1. Ba4Mg3H14 (space group P-62m): r²SCAN electron mass m* in the basal (ab) plane 1.1 m0, effective electron mass in the c direction 0.70 m0
2. ordered BeTe0.5S0.5 (space group I-42d): r²SCAN electron mass m* in the basal (ab) plane 0.31 m0, effective electron mass in the c direction 0.55 m0
3. AuSe6Br2 (space group P-1): r²SCAN+rVV10 electron effective mass me* at 15° to [10−1] 1.6 m0, conduction-band effective mass 20° off the ac-plane normal 2.9 m0, effective electron mass at 20° to the a direction 8.9 m0
4. Tl2HgUS4 (space group P2/m): r²SCAN+rVV10 electron effective mass along the b axis 1.2 m0, effective electron mass in the c direction 1.8 m0
5. SrAg2MgF6 (space group P21/c): r²SCAN electron effective mass along the b axis 0.51 m0, effective electron mass at 13° to the a direction 0.52 m0, effective electron mass at 13° to the ab-plane normal 0.54 m0
6. Tl2Mg(CO3)2 (space group R-3): r²SCAN+rVV10 electron mass m* in the basal (ab) plane 0.49 m0
7. KBaNbS4 (space group Pnma): r²SCAN+rVV10 electron effective mass along the b axis 0.94 m0, effective electron mass in the c direction 4.2 m0, effective mass of electrons along the crystallographic a axis 5.3 m0
8. Ca5MnO6 (space group C2/m): r²SCAN+U effective electron mass at 12° to the ab-plane normal 0.63 m0, electron effective mass perpendicular to that direction 0.73 m0
9. C11H12N4O8Zn2 (space group P-1): r²SCAN+rVV10 effective electron mass m*e (∥ [1−10]) 8.8 m0
10. C22H28N4O6 (space group P-1): r²SCAN+rVV10 effective electron mass at 4° to the a direction 1.5 m0, electron effective mass at 7° from the c axis 3.2 m0
11. Pb(IO3)2 (space group Pbcn): r²SCAN+rVV10 effective electron mass in the c direction 0.37 m0, electron effective mass along the b axis 0.58 m0, effective mass of electrons along the crystallographic a axis 1.2 m0
12. Rb2SiSe4 (space group C2/m): r²SCAN+rVV10 electron effective mass at 16° from the normal to the bc plane 0.91 m0, electron effective mass along the b axis 1.0 m0, electron effective mass at 16° from the c axis 5.5 m0